NiTiF6 (Fm-3m), on the lattice of NiZrF6
functional: B3LYP
net magnetic moment μ: 0.25 μB per atom

CoAgAl (P3m1)
functional: DFT-r2SCAN
net magnetic moment μ: 0.48 μB per atom